DFT results

Ru (P6₃/mmc, No. 194), interstitial C paired with Si substituting for Ru, 96-site cell, d_pair = 4.50 Å, 1 host neighbor in common, CN(C–Ru) = 6 by r²SCAN => excess relaxation volume of the pair over the two separated defects combined -0.3 Å^3, maximum host-atom displacement 0.14 Å, Bader charge on Si 0.36 e, d_min(Si-Ru) 2.58 Å, Si off-site displacement 0.07 Å, Bader charge on C -0.83 e
Ni1 Si1 (Pnma, No. 62), defect pair of platinum and off-center nitrogen, each replacing one nickel atom,, MnP-type, 96-site supercell, r = 3.56 Å (lattice-site spacing 3.85 Å), sharing 1 host neighbour(s), N environment 3 Si, 1 Ni by r²SCAN => excess relaxation volume of the pair over the two separated defects combined 0.0 Å^3, maximum host-atom displacement 0.48 Å, Bader charge on Pt -1.59 e, d_min(Pt-Si) 2.37 Å, Pt off-site displacement 0.10 Å, Bader charge on N -2.20 e
Mo (Im3̄m, No. 229), Al-P complex formed by replacing two Mo atoms with one Al and one P, supercell of 108 sites, pair distance 3.23 Å, ideal sites 3.15 Å apart, 4 shared host neighbours by r²SCAN => excess relaxation volume of the pair over the two separated defects combined 0.2 Å^3, maximum host-atom displacement 0.05 Å, Bader charge on Al 1.04 e, d_min(Al-Mo) 2.74 Å, Al off-site displacement 0.06 Å, Bader charge on P -1.02 e
Nb (Im3̄m, No. 229), interstitial-interstitial H–O complex, supercell: 108 sites, separation: 2.16 Å, shared host neighbors: 3, Nb neighbors: 4 for H, 6 for O by r²SCAN => excess relaxation volume of the pair over the two separated defects combined 0.2 Å^3, maximum host-atom displacement 0.41 Å, Bader charge on H -0.64 e, d_min(H-Nb) 1.83 Å, Bader charge on O -1.35 e, d_min(O-Nb) 2.03 Å